Computed values

With HSE06@PBE, we obtain for orthorhombic SbSI [Pnma, no. 62] a calculated smallest direct gap of 2.332 eV. When it is measured, the smallest direct gap is 1.88 eV (paraelectric, along c, 298 K, E parallel to c, absorption edge).

Calculations on WC-type VN [P-6m2] with PET-MAD-S 1.6 (machine-learned potential) yield an energy relative to the rocksalt structure of -216.4 meV/atom.

With GGA-PBE, we obtain for hexagonal CdS [P63mc, no. 186] (constrained to the CdSe lattice) a shear modulus (Hill average) of 18.38 GPa, a Young's modulus (Hill average) of 45.12 GPa, an elastic constant C11 of 53.95 GPa, an elastic constant C12 of 17.19 GPa and an elastic constant C13 of 12.11 GPa. Measurements on unstrained CdS (P63mc) find a Young's modulus of 42 GPa and a C11 of 85.8 GPa. Measurements on unstrained CdS (hexagonal, P63mc) find a shear modulus of 15 GPa (polycrystal, 293 K) and a C13 of 46.2 GPa (single crystal, constant electric field). Measurements on unstrained CdS (wurtzite, P63mc) find a C12 of 58.1 GPa (300 K).

Calculations on NaLaTi2O6 [I-42m] with r²SCAN (remark: doubtful) yield an electron effective mass of 0.83 electron masses.

Calculations on hexagonal CaCu5 [P6/mmm, no. 191] ((0001) in-plane biaxial strain of +1.5%) with r²SCAN yield a volume of 15.0 Å³ per atom.

Calculations on MnP-type FeP [Pnma] (+1.5% biaxial strain in the (001) plane) with GGA-PBEsol yield a largest spin moment on one atom of 0.601 μB, an energy relative to the unstrained cell of 6.370 meV/atom and a mean in-plane stress, positive in tension of 6.033 GPa. Experiment gives unstrained FeP (Pnma) an ordered moment of 0.46 μB (for Fe, 4.2 K, Fe I site).

Calculations on tetragonal Cs2PbSnCl6 [P4/mmm, no. 123] with GGA-PBEsol (remark: without LO-TO splitting) yield a highest zone-center phonon of 243 cm⁻¹.

With r²SCAN, we obtain for cubic CsO4Cl (uniaxial [110] strain of +1%) an electron effective mass of 0.57 electron masses.

Calculations on orthorhombic CsCu2Br3 [Cmcm, no. 63] with GGA-PBEsol yield a lowest optical phonon at the zone centre (negative if imaginary) of -41.33 cm⁻¹, a mean electronic relative permittivity of 4.012 and a long-wavelength refractive index (mean over directions) of 2.003.

Calculations on cubic Be15Cr6Cu8 [Fm-3m, no. 225] with GGA-PBE yield a largest spin moment on one atom of 0.000 μB.

Calculations on monoclinic ScGa2AlO6 [Cm, no. 8] (pressure: 10 GPa) with GLLB-SC (remark: doubtful) yield a hole mass (harmonic mean over directions) of 1.231 m_e.

With MACE-MPA-0 (machine-learned potential), we obtain for monoclinic GaAlO3 [Cm, no. 8] (uniaxial [001] strain of -1.5%) an energy relative to the unstrained cell of 1.824 meV/atom and a uniaxial stress, positive in tension of -3.822 GPa.

Calculations on TiSnS4 [P-3m1] (+2.4% biaxial strain in the (0001) plane, other dimensions held) with DFT-LDA (remark: without LO-TO splitting) yield a highest zone-center phonon of 360 cm⁻¹.

Calculations on trigonal WAlN2 [P3m1, no. 156] with GGA-PBE yield a lowest optical phonon at the zone centre (negative if imaginary) of 173.7 cm⁻¹.

Calculations on AuYH4 [Cmmm] (at 4.5 GPa) with optB88-vdW (remark: doubtful: the k-mesh, or the interpolation on it, may be too coarse) yield a density of states within about 0.2 eV of the Fermi level of 0.086 states/eV per atom.

Calculations on rhombohedral BiAlO3 [R3c, no. 161] (pressure: 5 GPa) with CHGNet 0.3.0 (machine-learned potential) yield a shear modulus (Hill average) of 68.96 GPa, a Young's modulus (Hill average) of 182.0 GPa, an elastic constant C11 of 273.1 GPa, an elastic constant C12 of 139.8 GPa, an elastic constant C13 of 116.3 GPa and an elastic constant C33 of 232.9 GPa.